Computed values

| crystal | case | theory | remark | X-ray absorption onset E$_{onset}$ at the O K edge (0.25 Mb criterion) [eV] | E$_{centroid}$ (O K-edge XAS, 528–548 eV) [eV] | 1st peak energy in O K-XANES (of 2 peaks) [eV] | O K-edge absorption peak energy (2nd of 2 peaks) [eV] |
|---|---|---|---|---|---|---|---|
| non-crystalline InGaZnO$_4$ | O atom (of a hydroxyl; neighbours Zn at 2.00 Å (which has 4 O), In at 2.17 Å (5 O); H at 0.970 Å; 0.97 Å from the defect) at interstitial H (charge +1; as a hydroxyl; nearest metals Zn at 2.4 Å, Ga at 2.5 Å, In at 2.8 Å, In at 2.9 Å and Zn at 2.9 Å), 1 eV broadening, energy scale calibrated to ZnO's measured peak | r²SCAN with a full core hole | such values missed their lab check; a learned potential made the glass; includes a lasting rearrangement of the glass | 533.11 | 539.31 | 536.5 | 547.2 |